With DFT-r2SCAN, we obtain for WNbRu4Co2 (space group Pmm2, orthorhombic) a density of 12.31 g cm⁻³, an average nearest-neighbor distance ⟨d_NN⟩ of 2.642 angstrom, an a-axis lattice constant of 3.785 angstrom, a unit-cell edge length b of 3.798 angstrom, a c-axis lattice parameter of 7.493 angstrom and a mean W-site bond distance (CN = 12) of 2.674 angstrom. With DFT-r2SCAN, we obtain for MnFe5PtCo (space group Amm2, orthorhombic) (at 5 GPa) a net magnetic moment μ of 2.39 μB per atom. Calculations on Ir2Si (space group Fm-3m, cubic) with MACE-MPA-0 (machine-learned potential) yield a V/N of 15.1 A^3/atom. With DFT-HSE06, we obtain for TaTi3Si2 (space group Fmm2) a theoretical bandgap of 0.00 eV. Calculations on Zr5S8 (space group R-3m) with DFT-r2SCAN yield a V/N of 21.1 A^3/atom. Calculations on Cd5HgS3Se3 (space group P3m1, trigonal) with rev-vdW-DF2 yield a theoretical bandgap of 0.21 eV. Calculations on ZrTi3Te8 (space group R-3m) with rVV10 yield an elastic modulus C44 of 4.75 GPa and a ν_H of 0.323. With MS-PBEl, we obtain for Fe3Pd (space group Pmmn, orthorhombic) a net magnetic moment μ of 2.28 μB per atom. Calculations on CrIrTe (space group Cmcm, orthorhombic) (at 4 GPa) with r2SCAN+D3(BJ) yield an a-axis lattice constant of 3.732 angstrom, a unit-cell edge length b of 15.71 angstrom, a c-axis lattice parameter of 3.816 angstrom, a density of 11.04 g cm⁻³, an average nearest-neighbor distance ⟨d_NN⟩ of 2.471 angstrom and a shortest center-to-vertex distance in the Cr coordination polyhedron of 2.348 angstrom. With DFT-PBEsol, we obtain for Li2InBS4 (space group I-4, tetragonal) an a-axis lattice constant of 5.525 angstrom, a c-axis lattice parameter of 9.741 angstrom, a density of 2.991 g cm⁻³ and an average nearest-neighbor distance ⟨d_NN⟩ of 2.127 angstrom. Calculations on ScZnAlSn (space group Pmmm, orthorhombic) with DFT (LDA) (remark: without LO-TO splitting) yield a maximum zone-center phonon frequency (no LO-TO splitting) of 310 cm-1. Calculations on anti-K2NiF4-type Ca4Bi2O (+1% uniaxial strain along [100]) with HSE12 yield a theoretical E_g^dir of 2.002 eV. Calculations on Ga4AlInN6 (space group R3, rhombohedral) with GFN1-xTB (tight binding) yield a V/N of 13.4 A^3/atom. Calculations on HgPb3Se2Te2 (space group Cmmm, orthorhombic) (+1.2% biaxial strain in the (010) plane) with DFT-PBEsol yield a V/N of 30.2 A^3/atom. Calculations on Sr2GeO4 (space group Fddd, orthorhombic) (+1.6% uniaxial strain along [100]) with HSEsol yield a theoretical E_g^dir of 5.152 eV. With DFT-r2SCAN, we obtain for Ni3Ge4 (space group R-3m, rhombohedral) (on the lattice of Ir3Ge4) an electronic density of states near the Fermi level (within about 0.2 eV) of 0.498 states/eV per atom.